{"formula": "C2H6* on Rh(100)", "xc": "r2SCAN+rVV10//rev-vdW-DF2", "remark": "the same calculation in rev-vdW-DF2 missed its lab check on binding energies", "harmonic-oscillator adsorption free energy at 10 Pa, 200 °C [eV]": 0.53, "harmonic-oscillator adsorption free energy at 10 Pa, 300 °C [eV]": 0.73, "harmonic-oscillator adsorption free energy at 10 Pa, 400 °C [eV]": 0.92}
{"formula": "wurtzite AlN", "case": "Sc–vacancy complex (Sc(Al)–V(N)), charge -2, spin 1/2, about C1 symmetry, nucleus: Al with 4 N at 1.86 to 1.90 Å, 5.27 Å from the atom with the most spin", "xc": "PBEsol on HSE06 geometries", "remark": "the isotropic part lacks core polarization", "isotropic component of the aluminum-27 hyperfine interaction [MHz]": 31.1, "axial part b of the aluminum-27 hyperfine interaction (A∥ = A_iso + 2b) [MHz]": 1.91}
{"formula": "GaSb (F-43m) with Hg on 3.12% of the Ga sites (5.5×10²⁰ cm⁻³)", "case": "periodic array of neutral dopants, at the undoped r2SCAN+rVV10 lattice, no spin-orbit coupling", "xc": "r²SCAN", "remark": "not checked against measurements", "εv − εF [eV]": 0.242, "depth of EF below the CB edge [eV]": 0.683}
{"formula": "•N≡Ga3 dangling bond with an added F, near the interface of Al2O3 on GaN(0001)", "case": "1.3 Å inside GaN from interface 2, Al2O3/GaN on the (000-1) N face", "xc": "HSE", "remark": "one site in one model; the site was built around H, so may be tight; a lower structure may be missing; the passivant doesn't stay bonded at the defect; the defect moves or rebonds away from this site; its depth differs with its charge; not checked against measurements", "Eb (positive = bound) vs. F_i at 5.1 Å depth in GaN, EF = E_CBM of GaN [eV]": 1.66}
{"formula": "second transition state in the aqueous cleavage of the Si-O bond of Si(CH2Cl)(CH3)2-OSiH3 (a cluster model of a silylated oxide or low-k film) by water", "case": "3 further explicit waters, in pure water, associative path; at this point: H transfer", "xc": "ωB97M-V/SMD//B3LYP-D4", "WBI of the Si–O bond to the leaving group": 0.45, "IAO charge on the central Si atom [e]": 1.55, "IAO atomic charge on the departing O atom [e]": -1.01}
{"formula": "the reaction SiH3CH3* → CH3* + SiH3* on Ni/Si-terminated NiSi(111) precovered with 1.3 iPr-amd per nm²", "case": "1.54 nm² cell, iPr-amd: N,N'-diisopropylacetamidinate", "xc": "harmonic transition-state theory on rev-vdW-DF2", "remark": "this method missed its lab check on clean surfaces' barriers; an adsorbed state may be short-lived; only an estimate, as no saddle converged", "log10 of the forward rate coefficient in s⁻¹ at 200 °C": -1.9, "log10 of the forward rate coefficient in s⁻¹ at 300 °C": 0.2, "log10 of the forward rate coefficient in s⁻¹ at 400 °C": 1.8}
{"formula": "InAs", "sg": "F-43m", "case": "under (111)[-1-12] shear, all other stress components relaxed", "xc": "r²SCAN", "shear-induced dilatation at 21% shear strain [%]": -0.7, "shear-induced dilatation at 24.5% shear strain [%]": -0.9, "shear-induced dilatation at 28% shear strain [%]": -1.1, "shear-induced dilatation at 31.5% shear strain [%]": -1.4, "shear-induced dilatation at 35% shear strain [%]": -1.7, "shear-induced dilatation at 38.5% shear strain [%]": -2.1}
{"formula": "clean Si0.5Ge0.5(100)-p(2×2) with buckled dimers", "case": "Zn atom (bonded to 2 C, and to Ge of the surface) of intact adsorbed ZnEt2, 0.82 nm⁻² coverage", "xc": "HSE06 ΔSCF on r2SCAN+rVV10 geometries", "remark": "its lab check passed, but had no case like this; one random arrangement of the alloy; its calibration, in a metal, may not carry over; at best metastable, as a reacted form is lower", "Zn 2p3/2 core ionization energy (relative to the vacuum level of the surface with no adsorbate, calibrated using one experimental peak) [eV]": 1026.24}
{"formula": "Si(111), with one H on each top Si atom, after adsorbing 2.6 HCl per nm²", "case": "1.15 nm² cell", "xc": "r2SCAN+rVV10", "remark": "a rebuilt layer, which a real surface needn't reach", "⟨q_Bader⟩ before modification, surface Si sites taking up 1 added H [e]": 0.45, "mean net atomic charge (Bader) after modification, surface Si with 1 added H neighbours [e]": 1.15}
{"formula": "solid Fe(C7H5Cl2)(C5H5) (C7H5Cl2 has SMILES ClC(Cl)=C[c-]1cccc1)", "case": "molecular crystal, space group P21/c, 4 formula units per primitive cell", "xc": "rev-vdW-DF2", "average length of the Fe–C bonds [Å]": 2.036, "shortest intermolecular C···H distance [Å]": 2.62, "shortest intermolecular Cl···H distance [Å]": 2.76, "shortest nonbonded H...H distance between molecules [Å]": 2.19}
{"formula": "an α-In2Se3-type monolayer of GaInSe2Te (Se-Ga-Te-In-Se from the bottom)", "case": "the polar form is the one with its fourfold metal below, in the reversed form with its fourfold metal above, on the polar form's lattice", "xc": "PBEsol with spin-orbit coupling", "remark": "not checked against measurements", "valence band maximum at the Γ point with respect to the top-surface vacuum level [eV]": -4.427, "EC(Γ) − E_vac,top [eV]": -4.401}
{"formula": "reaction of the F⁻ anion with Si(OH)3–Ge(SiH3)3 (model compound for SiGe) that cleaves the Si–Ge linkage in water", "case": "explicit solvation by 3 further H2O, 1 mol dm⁻³ etchant, by an associative mechanism", "xc": "r2SCAN-D4/SMD//B3LYP-D4", "remark": "this method missed its lab check; ωB97M-V's barriers for Ge and SiGe are far above those from measured etch rates", "largest free energy barrier at 25 °C measured from the reactants or any preceding minimum [kJ/mol]": 36.1, "base-10 logarithm of the per-bond Eyring rate in s⁻¹ at 25 °C and an etchant concentration of 1 mol L⁻¹": 6.5}